| Compound | Symmetry | System | Theory | Result | expt. |
|---|---|---|---|---|---|
| La4SiAs2 | I-42d, tetragonal | (1 0 1) surface plane, terminated by half a layer of As over LaAs | r2SCAN+rVV10 | WF 3.1 eV | - |
| LaSiBO5 stillwellite | P3_1, trigonal | - | r2SCAN with HSE06 band edges | p-type pinning level above the valence band edge 1.48 eV; n-type Fermi-level limit below the conduction band edge 2.04 eV | - |
| monoclinic zirconia | - | Ca on the Zr site neighboring Ga on the Zr site | hybrid DFT (HSE06) | association energy ((Ca_Zr–Ga_Zr) (q = -3) formed from Ca_Zr (q = -2) + Ga_Zr (q = -1), energy cost of separating the pair) -0.06 eV | - |
| UNiGa | P-62m, hexagonal | - | DFT (r2SCAN) | calculated Eg^SOC 0.00 eV | band gap 0 eV (a metal, no gap) |